Calculated properties

According to PW91, TaNb3Co8 in P-4m2 has a DOS near EF (about ±0.4 eV) of 1.444 states/eV per atom.

At the SCAN level, Zr3TaC4 in R-3m shows a DOS near EF (about ±0.4 eV) of 0.212 states/eV per atom.

At the r2SCAN+rVV10 level, NbSb2O3 in P4/mmm shows a DOS near EF (about ±0.4 eV) of 0.378 states/eV per atom.

According to GGA-PBE, neutral interstitial hydrogen (H_i) in A15 Mo3Si in Pm-3n (32-atom cell) has a DOS near EF (about ±0.4 eV) of 0.489 states/eV per atom.

At the GGA-PBEsol level, Cd3GeS4 in R3m shows a DOS near EF (about ±0.4 eV) of 0.103 states/eV per atom and an E_mix (ref. GeS and CdS, both R3m) of -6.098 meV per atom.

According to PBE+D3(BJ), dyscrasite (Ag3Sb) in Pmm2 has a DOS near EF (about ±0.4 eV) of 0.303 states/eV per atom.

According to GGA-PBEsol, neutral interstitial lithium (Li_i) in Ge2Si3C3Sn2 in P3m1 (30-atom cell) has a DOS near EF (about ±0.4 eV) of 0.142 states/eV per atom.

According to revPBE, Cl substituting for S (next to 1 Ta and 2 W) in a sheet of TaWS4 (4.17% Cl) has a DOS near EF (about ±0.4 eV) of 0.358 states/eV per atom.

According to GFN1-xTB (tight binding), Mo6SnS8 Chevrel phase (remark: doubtful: the average over energy may be far from the value at the Fermi level itself, and can even change the other way) has a DOS near EF (about ±0.4 eV) of 0.577 states/eV per atom.

At the BLYP level, a neutral Co-on-Ni antisite in IrCo2NiAl4 in Pmm2 (32-atom cell) shows a DOS near EF (about ±0.4 eV) of 0.457 states/eV per atom, a spin polarization near the Fermi level of 9.38 %, a total spin moment per cell of 2.417 μ_B and a maximum atom-resolved spin moment of 0.376 μ_B.

In the lab, Ni (Fm-3m) shows an ordered moment of 0.6 μB (fcc, for Ni, 0 K, neutron diffraction). At the GGA-PBEsol level, Ni in Fm-3m shows a DOS near EF (about ±0.4 eV) of 1.506 states/eV per atom, a spin polarization near the Fermi level of -66.73 % and a maximum atom-resolved spin moment of 0.644 μ_B.

According to GGA-PBE, Nb2Ru3Co3 in P-4m2 has a DOS near EF (about ±0.4 eV) of 1.083 states/eV per atom.

According to rev-vdW-DF2, Se substituting for Cl in HfZrBr3Cl3 in P31m (16.7% Se) has a DOS near EF (about ±0.4 eV) of 0.131 states/eV per atom.

According to r²SCAN, Zr substituting for Hf (site 3 of 5) in Hf5VC2N4 in Cm (1 in 15) has a DOS near EF (about ±0.4 eV) of 0.230 states/eV per atom, a spin polarization near the Fermi level of 10.53 %, a total spin moment per cell of 5.149 μ_B and a maximum atom-resolved spin moment of 1.521 μ_B.

At the r²SCAN level, a neutral native silicon interstitial (Si_i) in Y2Sc2Si3 in P-6m2 (28-atom cell) shows a DOS near EF (about ±0.4 eV) of 0.537 states/eV per atom.

According to r²SCAN, Pd substituting for Pt in CoPtSi2 in Pmn21 (1 in 8) has a DOS near EF (about ±0.4 eV) of 0.213 states/eV per atom.

According to GGA-PBE, beta-LiAg in Pm-3m (remark: doubtful) has a DOS near EF (about ±0.4 eV) of 0.269 states/eV per atom.

At the GGA-PBE level, a nitrogen-for-oxygen substitution (N_O) in HfZrS3O in Amm2 (1 in 4) (remark: doubtful) shows a DOS near EF (about ±0.4 eV) of 0.173 states/eV per atom.

According to GGA-PBE, a tellurium-for-iodine substitution (Te_I) (site 2 of 2) in Ru2Br3I3 in Amm2 (8.33% Te) has a DOS near EF (about ±0.4 eV) of 0.692 states/eV per atom.

At the optB88-vdW level, NbWSe4 in P-6m2 shows a DOS near EF (about ±0.4 eV) of 0.399 states/eV per atom.

According to rSCAN, Zn substituting for Pt in orthorhombic PtSi in Pnma (25% Zn) has a DOS near EF (about ±0.4 eV) of 0.283 states/eV per atom.

According to GGA-PBEsol, MoWPt4NiSi5 in Pm has a DOS near EF (about ±0.4 eV) of 0.438 states/eV per atom and an E_mix (ref. Mo2Pt4NiSi5 and W2Pt4NiSi5, both Pm) of -4.260 meV per atom.

According to r²SCAN, a gallium-for-iron substitution (Ga_Fe) in FeCoPd2 in Pmmm (1 in 8) has a DOS near EF (about ±0.4 eV) of 0.636 states/eV per atom, a spin polarization near the Fermi level of -61.15 %, a total spin moment per cell of 44.33 μ_B and a maximum atom-resolved spin moment of 3.363 μ_B.

At the LDA (VWN) level, TaMoS3Se in P3m1 (remark: doubtful) shows a DOS near EF (about ±0.4 eV) of 0.350 states/eV per atom.